Simulation summary

DFT-r2SCAN run on Be2Si2As3P (space group No. 5) finished: net magnetization = 0.00 Bohr magnetons per atom
r2SCAN+U run on Sr3Fe2Si3O12 (space group No. 230) finished: net magnetization = 0.00 Bohr magnetons per atom
r2SCAN+rVV10 run on MgCd7Te16 (space group P-4) finished: net magnetization = 0.00 Bohr magnetons per atom
DFT-HSE06 run on Bi6O6TeBr4 (space group I4/mmm) finished: net magnetization = 0.00 Bohr magnetons per atom
DFT-r2SCAN run on Li6Al5NbO12 (space group No. 160) finished: net magnetization = 0.00 Bohr magnetons per atom
r2SCAN+rVV10 run on K2OsF6 (space group No. 164) (remark: the magnetic order is undecided) finished: net magnetization = 0.00 Bohr magnetons per atom
DFT-r2SCAN run on Ta2CuC (space group No. 194) finished: net magnetization = 0.00 Bohr magnetons per atom
r2SCANh run on BaTe3 (space group No. 113) finished: net magnetization = 0.00 Bohr magnetons per atom
DFT-r2SCAN run on Ti2VW (space group No. 216) finished: net magnetization = 0.59 Bohr magnetons per atom
DFT-r2SCAN run on NaZnSb (space group Pnma) finished: net magnetization = 0.00 Bohr magnetons per atom
r2SCANh run on In4Sn2RuSi2O9 (space group No. 139) finished: net magnetization = 0.00 Bohr magnetons per atom
r2SCAN+rVV10 run on AlSi4P (space group No. 156) finished: net magnetization = 0.00 Bohr magnetons per atom
DFT-r2SCAN run on YZr2Co2NiSb3 (space group No. 156) finished: net magnetization = 0.00 Bohr magnetons per atom
DFT-r2SCAN run on Pb3Th5O4 (space group No. 123) (remark: the magnetic order is undecided) finished: net magnetization = 0.08 Bohr magnetons per atom
DFT-HSE06 run on Al2Ge3O9 (space group No. 10) finished: net magnetization = 0.00 Bohr magnetons per atom
DFT-r2SCAN run on L10 MnIr (space group No. 123) finished: net magnetization = 0.00 Bohr magnetons per atom
r2SCAN+U run on RaNiO3 (space group No. 194) finished: net magnetization = 0.00 Bohr magnetons per atom
r2SCAN+rVV10 run on MgCd2Sb2 (space group P-3m1) finished: net magnetization = 0.00 Bohr magnetons per atom
r2SCAN+rVV10 run on Lu4Pt3N4 (space group No. 215) finished: net magnetization = 0.00 Bohr magnetons per atom
DFT-HSE06 run on Mg2AsN3 (space group No. 36) finished: net magnetization = 0.00 Bohr magnetons per atom
DFT-r2SCAN run on Li2Al4Te7 (space group No. 5) finished: net magnetization = 0.00 Bohr magnetons per atom
DFT-r2SCAN run on SrC6F (space group No. 164) finished: net magnetization = 0.00 Bohr magnetons per atom
DFT-r2SCAN run on Hf2(CN2)N2 (space group P-3m1) finished: net magnetization = 0.00 Bohr magnetons per atom
HSE06+D3 run on MgMo2(OH)Te4Br (space group No. 156) finished: net magnetization = 0.00 Bohr magnetons per atom